compound	case	functional	remark	distance from the attacked Si to the leaving O [Å]	distance from the attacked Si to the molecule's O [Å]	distance from the molecule's O to the transferred H [Å]	distance from the leaving O to the transferred H [Å]
amorphous SiO$_{2}$ (low density)	reaction Si-O + H2O → Si-OH + H-O of one molecule with one Si-O bond, at one 1.63 Å bond picked for a low transition state and for a low product, with the attacked Si bonded to 4 O, and the leaving O to 2 Si at an angle of 160° to the bond, in the product	r2SCAN+rVV10	the glass is a bond-switching model	3.29	1.62	1.72	0.98
methylated silica glass (SiCOH) with three Si atoms for every two methyl groups (simulation cell Si$_{27}$C$_{18}$O$_{45}$H$_{54}$)	reaction Si-O + CH3OH → Si-OCH3 + H-O of one molecule with one Si-O bond, in the pre-reactive complex for attack at Si in 4-fold O coordination, at a typical 1.62 Å bond to a leaving O that links 2 Si at an angle of 139°	r2SCAN+rVV10	the glass is a bond-switching model	1.62	4.99	0.97	4.79